First-principles data

CaBi3O6 [R-3]; r²SCAN; elastic constant (C15) -1.0 GPa
BaHgPuTe3 [P21/m]; r2SCAN+rVV10; net magnetic moment 0.00 μB per atom
Hg2SnSe4 [I-4], 119Sn Mössbauer spectrum; r2SCAN+rVV10; isomer shift against CaSnO3 or SnO2 (Sn) 1.64 mm/s; quadrupole splitting (Sn) 0.12 mm/s; field gradient Vzz (Sn) -1.42 ×10²¹ V/m²; field gradient's asymmetry (Sn) 0.00
Ca3Y3Si4 [Amm2]; r²SCAN; states at the Fermi level 0.45 per eV per atom
ZrCoAu [Cmcm]; r²SCAN; electrons per atom (filled shells, Zr 4d) 3.1; band centre from the Fermi level (filled shells, Zr 4d) -2.57 eV; electrons per atom (filled shells, Co 3d) 7.8; band centre from the Fermi level (filled shells, Co 3d) -2.28 eV; electrons per atom (filled shells, Au 5d) 9.6; band centre from the Fermi level (filled shells, Au 5d) -4.96 eV
Rb3NdTm2O6 [C2/m]; HSE (remark: 4f levels left out); calculated band gap 4.98 eV
CaCuGa6 [P4/mmm]; r²SCAN; unscreened plasma energy of free electrons 5.53 eV; least unscreened plasma energy over polarisations 4.09 eV; lowest plasmon 13.86 eV; plasmonic quality −ε1/ε2 at 633 nm 0.07; sunlight absorbed by an opaque piece 33 %; daylight through a 10 nm film 16 %
Sc2AgGa3 [Fmmm]; r²SCAN; states at the Fermi level per eV per atom of its element (Sc 3d) 1.05; states at the Fermi level per eV per atom of its element (Ag 4d) 0.10; states at the Fermi level per eV per atom of its element (Ga 4s) 0.019; states at the Fermi level per eV per atom of its element (Ga 4p) 0.28